crystal  symmetry  theory  elongation of the equilibrium crystal habit  flatness of the equilibrium crystal habit  Wulff area fraction of the main facet family [%]  area-averaged γ of the equilibrium crystal shape (ECS) [J/m^2]  E_f of a 5 nm nanoparticle [eV atom⁻¹]  sphericity of the equilibrium crystal shape
Ti2V2C3  C2/m  DFT-r2SCAN  1.04  1.04  64  2.23  -0.601  0.83